Calculated properties

diamond cubic Si (Fd-3m, cubic), (Au_Si + Ga_Si) complex, net spin 2 μB at charge 0 and 1 μB at charge -1 | HISS (remark: the spin is unsure) | mass-weighted displacement ΔQ between the charge states (0/-1): 2.40 amu^½ Å | largest displacement of an atom between the charge states (0/-1): 0.12 Å
4H-SiC, Fe_Si, on the hexagonal site of Si, net spin 4 μB at charge 0 and 5 μB at charge -1 | HSE06 | mass-weighted displacement ΔQ between the charge states (0/-1): 0.64 amu^½ Å | largest displacement of an atom between the charge states (0/-1): 0.05 Å
2H-AlN, Cl_N, net spin 0 μB at charge 0 and 1 μB at charge -1 | HSE06 | mass-weighted displacement ΔQ between the charge states (0/-1): 1.47 amu^½ Å | largest displacement of an atom between the charge states (0/-1): 0.15 Å
HfO2 (Pca21, orthorhombic), Zr_Hf, net spin 0 μB at charge 0 and 1 μB at charge -1 | HISS | mass-weighted displacement ΔQ between the charge states (0/-1): 1.56 amu^½ Å | largest displacement of an atom between the charge states (0/-1): 0.15 Å
wurtzite GaN, (Cd_Ga + V_Ga) complex, net spin 1 μB at charge +1 and 0 μB at charge 0 | HISS (remark: the same atoms are lower as another defect) | mass-weighted displacement ΔQ between the charge states (+1/0): 1.92 amu^½ Å | largest displacement of an atom between the charge states (+1/0): 0.12 Å
quartz (SiO2) (P3221, trigonal), (Al_Si + Zr_Si) complex, net spin 1 μB at charge 0 and 0 μB at charge -1 | HSE06 (remark: the pair isn't bound at some charges) | mass-weighted displacement ΔQ between the charge states (0/-1): 3.21 amu^½ Å | largest displacement of an atom between the charge states (0/-1): 0.36 Å
alpha-Al2O3 (R-3c), interstitial Ta, net spin 1 μB at charge +4 and 0 μB at charge +3 | HISS (remark: the same atoms are lower as another defect; an unsure charge correction) | mass-weighted displacement ΔQ between the charge states (+4/+3): 4.55 amu^½ Å | largest displacement of an atom between the charge states (+4/+3): 0.79 Å
HfZrO4 (Pc, monoclinic), V_Hf, net spin 1 μB at charge -1 and 0 μB at charge -2 | DD-r²SCAN | mass-weighted displacement ΔQ between the charge states (-1/-2): 2.77 amu^½ Å | largest displacement of an atom between the charge states (-1/-2): 0.26 Å